Computed values

Calculations on InNb4C2P (space group P-6m2) with r2SCAN+D3(BJ) yield a density of states within about 0.4 eV of the Fermi level of 0.389 states/eV per atom.